{"compound": "1:2 ordered perovskite Ba₃MgTa₂O₉", "system": "Fe replacing Mg, defect formation energy minimized over growth conditions", "method": "r2SCAN with HSE06 band edges", "remark": "further charges may be stable", "formation energy in the +4 charge state with the Fermi level at the valence band maximum [eV]": -5.43, "formation energy in the +3 charge state with the Fermi level at the valence band maximum [eV]": -5.61, "formation energy in the 0 charge state with the Fermi level at the valence band maximum [eV]": 0.00}
{"compound": "BaGe₄O₉", "space_group": "P321, trigonal", "system": "Sb replacing Ge, Wyckoff site 6g, x = 0.15, y = 0.66, z = 0.59, growth conditions minimizing the defect's E_form", "method": "r2SCAN with HSE06 band edges", "remark": "The perfect crystal gains by a distortion that a defect or a carrier set off in another calculation, so it is probably unstable at 0 K, and these numbers are for the undistorted form", "formation energy in the +1 charge state with the Fermi level at the valence band maximum [eV]": -2.29, "formation energy in the 0 charge state with the Fermi level at the valence band maximum [eV]": 1.94, "formation energy in the -1 charge state with the Fermi level at the valence band maximum [eV]": 5.30}
{"compound": "Rb₂WO₄", "space_group": "C2/m, monoclinic", "system": "Nb replacing W, defect formation energy minimized over growth conditions", "method": "r2SCAN with HSE06 band edges", "remark": "further charges may be stable", "formation energy in the 0 charge state with the Fermi level at the valence band maximum [eV]": 1.30, "formation energy in the -1 charge state with the Fermi level at the valence band maximum [eV]": 3.83}
{"compound": "Ba₃CdTa₂O₉", "space_group": "P3̄m1, trigonal", "system": "W replacing Ta, defect formation energy minimized over growth conditions", "method": "r2SCAN with HSE06 band edges", "remark": "further charges may be stable", "formation energy in the +1 charge state with the Fermi level at the valence band maximum [eV]": -2.91, "formation energy in the 0 charge state with the Fermi level at the valence band maximum [eV]": 1.11, "formation energy in the -1 charge state with the Fermi level at the valence band maximum [eV]": 5.47, "formation energy in the -2 charge state with the Fermi level at the valence band maximum [eV]": 10.06}
{"compound": "double perovskite Ba₂ScTaO₆", "system": "Ba-on-Sc antisite defect, defect formation energy minimized over growth conditions", "method": "r2SCAN with HSE06 band edges", "remark": "further charges may be stable", "formation energy in the -1 charge state with the Fermi level at the valence band maximum [eV]": 4.69}
{"compound": "corundum-type In2O3", "space_group": "R-3c", "system": "C on O's site, in the growth that favours it most", "method": "r2SCAN with HSE06 band edges", "formation energy in the +2 charge state with the Fermi level at the valence band maximum [eV]": -0.21}
{"compound": "CaZrGeO₅", "space_group": "P1̄, triclinic", "system": "Nb replacing Zr, 1a position (0, 0, 0), optimal growth conditions for forming this defect", "method": "r2SCAN with HSE06 band edges", "formation energy in the +1 charge state with the Fermi level at the valence band maximum [eV]": -3.42, "formation energy in the 0 charge state with the Fermi level at the valence band maximum [eV]": 0.77, "formation energy in the -2 charge state with the Fermi level at the valence band maximum [eV]": 10.52, "formation energy in the -3 charge state with the Fermi level at the valence band maximum [eV]": 15.53}
{"compound": "BaTi5O11", "space_group": "P21/c", "system": "interstitial O, in the growth that favours it most", "method": "r2SCAN with HSE06 band edges", "remark": "further charges may be stable", "formation energy in the +3 charge state with the Fermi level at the valence band maximum [eV]": -1.86, "formation energy in the +2 charge state with the Fermi level at the valence band maximum [eV]": -0.49, "formation energy in the +1 charge state with the Fermi level at the valence band maximum [eV]": 0.90}
{"compound": "In₂Ge₂O₇", "space_group": "Fd3̄m, cubic", "system": "native Ge interstitial, defect formation energy minimized over growth conditions", "method": "r2SCAN with HSE06 band edges", "remark": "further charges may be stable", "formation energy in the +2 charge state with the Fermi level at the valence band maximum [eV]": -1.50}
{"compound": "Ba₄Zr₃O₁₀", "space_group": "I4/mmm, tetragonal", "system": "La replacing Ba, 4e site at (0, 0, 0.3), most favorable growth conditions for the defect", "method": "r2SCAN with HSE06 band edges", "remark": "further charges may be stable", "formation energy in the +1 charge state with the Fermi level at the valence band maximum [eV]": -3.55, "formation energy in the 0 charge state with the Fermi level at the valence band maximum [eV]": 1.13}
{"compound": "CuNbO₃", "space_group": "C2/m, monoclinic", "system": "native O interstitial, defect formation energy minimized over growth conditions", "method": "r2SCAN with HSE06 band edges", "formation energy in the -1 charge state with the Fermi level at the valence band maximum [eV]": 2.21}
{"compound": "rock-salt BaO", "system": "Co replacing Ba, defect formation energy minimized over growth conditions", "method": "r2SCAN with HSE06 band edges", "remark": "further charges may be stable", "formation energy in the +3 charge state with the Fermi level at the valence band maximum [eV]": -0.87, "formation energy in the +1 charge state with the Fermi level at the valence band maximum [eV]": 0.04}
{"compound": "rhombohedral DyOF", "system": "native F interstitial, defect formation energy minimized over growth conditions", "method": "r2SCAN with HSE06 band edges", "formation energy in the +3 charge state with the Fermi level at the valence band maximum [eV]": -0.93, "formation energy in the +1 charge state with the Fermi level at the valence band maximum [eV]": 0.53}
{"compound": "B-type Y₂O₃", "system": "Dy replacing Y, Wyckoff position 4i (0.19, 0, 0.14), at the chemical potential limit that most favours the defect", "method": "r2SCAN with HSE06 band edges", "remark": "further charges may be stable", "formation energy in the 0 charge state with the Fermi level at the valence band maximum [eV]": 0.12}
{"compound": "YSc₃O₆", "space_group": "Ia3̄, cubic", "system": "native Sc interstitial, defect formation energy minimized over growth conditions", "method": "r2SCAN with HSE06 band edges", "remark": "further charges may be stable", "formation energy in the +1 charge state with the Fermi level at the valence band maximum [eV]": -2.00}
{"compound": "cubic perovskite BaZrO₃", "system": "La replacing Ba, defect formation energy minimized over growth conditions", "method": "r2SCAN with HSE06 band edges", "remark": "further charges may be stable", "formation energy in the +1 charge state with the Fermi level at the valence band maximum [eV]": -3.73}
{"compound": "BaSn₂O₃", "space_group": "C2/c, monoclinic", "system": "F replacing O, 4e site at (0, 0.63, 0.25), most favorable growth conditions for the defect", "method": "r2SCAN with HSE06 band edges", "formation energy in the +1 charge state with the Fermi level at the valence band maximum [eV]": 0.05}
{"compound": "CdSiP₂ chalcopyrite", "system": "Cd vacancy, defect formation energy minimized over growth conditions", "method": "r2SCAN with HSE06 band edges", "formation energy in the +1 charge state with the Fermi level at the valence band maximum [eV]": 2.94, "formation energy in the -1 charge state with the Fermi level at the valence band maximum [eV]": 3.06, "formation energy in the -2 charge state with the Fermi level at the valence band maximum [eV]": 3.68}
{"compound": "SrZnAsF", "space_group": "P4/nmm, tetragonal", "system": "O replacing F, defect formation energy minimized over growth conditions", "method": "r2SCAN with HSE06 band edges", "formation energy in the 0 charge state with the Fermi level at the valence band maximum [eV]": 0.58}
{"compound": "Rb₂(OH)Br", "space_group": "P2₁/m, monoclinic", "system": "F replacing O, defect formation energy minimized over growth conditions", "method": "r2SCAN+rVV10 with HSE06 band edges", "formation energy in the +1 charge state with the Fermi level at the valence band maximum [eV]": -0.83}
{"compound": "hexagonal La2O3", "space_group": "P-3m1", "system": "Ta on La's site, in the growth that favours it most", "method": "r2SCAN with HSE06 band edges", "remark": "further charges may be stable", "formation energy in the +1 charge state with the Fermi level at the valence band maximum [eV]": -1.63}
{"compound": "sphalerite-type CdTe", "system": "I replacing Te, defect formation energy minimized over growth conditions", "method": "r2SCAN+rVV10 with HSE06 band edges", "remark": "further charges may be stable", "formation energy in the -1 charge state with the Fermi level at the valence band maximum [eV]": 3.21}
{"compound": "La₃InO₆", "space_group": "Cmc2₁, orthorhombic", "system": "native O interstitial, defect formation energy minimized over growth conditions", "method": "r2SCAN with HSE06 band edges", "formation energy in the +2 charge state with the Fermi level at the valence band maximum [eV]": 0.15}
{"compound": "columbite MgNb₂O₆", "system": "Cl replacing O, 8d (0.08, 0.12, 0.59), at the defect's most favourable chemical potentials", "method": "r2SCAN with HSE06 band edges", "remark": "further charges may be stable", "formation energy in the +1 charge state with the Fermi level at the valence band maximum [eV]": -2.03, "formation energy in the 0 charge state with the Fermi level at the valence band maximum [eV]": 1.89, "formation energy in the -1 charge state with the Fermi level at the valence band maximum [eV]": 6.15}
{"compound": "orthorhombic Y2TiO5", "space_group": "Pnma", "system": "Al on Ti's site, in the growth that favours it most", "method": "r2SCAN with HSE06 band edges", "formation energy in the 0 charge state with the Fermi level at the valence band maximum [eV]": 1.53}
{"compound": "Li₂TaNbO₆", "space_group": "R3, rhombohedral", "system": "Ti replacing Ta, defect formation energy minimized over growth conditions", "method": "r2SCAN with HSE06 band edges", "formation energy in the +2 charge state with the Fermi level at the valence band maximum [eV]": -0.82}
{"compound": "Mg2VN3", "space_group": "Cmc21", "system": "Ni on Mg's site, in the growth that favours it most", "method": "r2SCAN with HSE06 band edges", "remark": "further charges may be stable", "formation energy in the +2 charge state with the Fermi level at the valence band maximum [eV]": 0.67}
{"compound": "AgZn₃InS₅", "space_group": "P1, triclinic", "system": "Mn replacing Zn, 1a position (0.5, 0.94, 0.79), optimal growth conditions for forming this defect", "method": "r2SCAN with HSE06 band edges", "formation energy in the +1 charge state with the Fermi level at the valence band maximum [eV]": -0.31, "formation energy in the 0 charge state with the Fermi level at the valence band maximum [eV]": 0.04}
{"compound": "tetragonal BaTiO3", "space_group": "P4mm", "system": "Cl on O's site, site 1b at 0.5 0.5 0.04, in the growth that favours it most", "method": "r2SCAN with HSE06 band edges", "remark": "further charges may be stable; By its imaginary polar vibration the perfect crystal would distort at 0 K, and these numbers are for the undistorted form", "formation energy in the +1 charge state with the Fermi level at the valence band maximum [eV]": -1.01}
{"compound": "hexagonal antiperovskite Ba₃SbN", "space_group": "P6₃/mmc, hexagonal", "system": "native Ba interstitial, defect formation energy minimized over growth conditions", "method": "r2SCAN+rVV10 with HSE06 band edges", "formation energy in the +2 charge state with the Fermi level at the valence band maximum [eV]": 1.16, "formation energy in the +1 charge state with the Fermi level at the valence band maximum [eV]": 1.95}
{"compound": "SrZrF6", "space_group": "Cmme", "system": "Nb on Zr's site, in the growth that favours it most", "method": "r2SCAN with HSE06 band edges", "formation energy in the +1 charge state with the Fermi level at the valence band maximum [eV]": -5.36, "formation energy in the 0 charge state with the Fermi level at the valence band maximum [eV]": 0.42, "formation energy in the -1 charge state with the Fermi level at the valence band maximum [eV]": 7.58}
{"compound": "BaSi₂O₂N₂", "space_group": "Pbcn, orthorhombic", "system": "vanadium replacing Si, defect formation energy minimized over growth conditions", "method": "r2SCAN with HSE06 band edges", "formation energy in the +1 charge state with the Fermi level at the valence band maximum [eV]": -0.83}